Computed values

## 1T-TaS$_2$
rev-vdW-DF2 results
calculated E$_{gap}$: 0.00 eV

## BiBO$_3$ in P2$_1$/c
evGW0 from PBE results
minimum vertical QP gap in eigenvalue-only self-consistent GW with fixed W (evGW0): 5.06 eV

## YSCl in R$\bar{3}$m
r2SCAN meta-GGA results
formation enthalpy: -2.40 eV/atom

## Mg2SiO4 in Fd-3m, (211) surface
r2SCAN meta-GGA results
E$_{surf}$: 1.75 J/m²

## Y$_2$TeS$_2$ in C2/c
r2SCAN+rVV10 results
magnetic moment: 0.00 μ_B/atom

## Zr$_3$Be$_4$ in Immm
r2SCAN meta-GGA results
mean atomic volume: 15.1 Å³ per atom

## CoGeAs in Pmn2$_1$
r2SCAN meta-GGA results
mean atomic volume: 15.0 Å³ per atom

## CaSi$_2$B$_2$O$_8$ in Pnma
r2SCAN meta-GGA results
r2SCAN-calculated ε$_{inf}$: 2.70

## PbSn$_2$O$_6$ in P4$_2$/mnm
r2SCAN+rVV10 results
magnetic moment: 0.00 μ_B/atom

## Ba2Ru in Fm-3m, (111) surface
r2SCAN+rVV10 results
E$_{surf}$: 0.38 J/m²

## SrRh2P2 in I4/mmm
r2SCAN meta-GGA results
crystallographic density D$_x$: 6.39 g/cm³
cohesive energy of the solid: 4.94 eV/atom
total density of states (TDOS) at E$_F$: 0.58 per eV per atom

## Cs2NaYCl6 in Fm-3m
r2SCAN meta-GGA results
magnetic moment: 0.00 μ_B/atom